* MnFe2 in C2/m: DFT (PBEsol) shortest distance from Mn to its first shell of neighbours 2.454 Å, longest distance from Mn to its first shell of neighbours 2.467 Å
* MnCoOS in Cm: DFT (PBE) shortest distance from Mn to its first shell of neighbours 1.998 Å, longest distance from Mn to its first shell of neighbours 2.099 Å
* Mn2FeO3 in P2/m: DFT (PBE) shortest distance from Mn to its first shell of neighbours 2.159 Å, longest distance from Mn to its first shell of neighbours 2.226 Å
* BiMn2VO7 in Cm: DFT (PBE) shortest distance from Mn to its first shell of neighbours 1.896 Å, longest distance from Mn to its first shell of neighbours 2.166 Å